Calculated properties

formula; case; functional; remark; common logarithm of the uptake-rate ratio Cu(111)/bare HfO₂ at 150 °C; common logarithm of the uptake-rate ratio Cu(111)/bare HfO₂ at 250 °C; common logarithm of the uptake-rate ratio Cu(111)/bare HfO₂ at 350 °C
bare copper (111) vs. bare amorphous HfO₂; initial uptake of (cyclopentadienyl)tris(dimethylamido)hafnium with no inhibitor, precursor pressure of 10 Pa; transition-state theory on optB88-vdW//r²SCAN+rVV10 (no better than guessing on published processes); "r2SCAN+rVV10 missed its lab check on sticking probabilities; first steps on ideal surfaces, not a film's selectivity; one patch of a glass that a learned potential made; this approach missed its lab check on selectivity; uptake on Cu(111) may be too high; uptake on bare HfO2 may be too high"; -0.1; -0.8; -1.6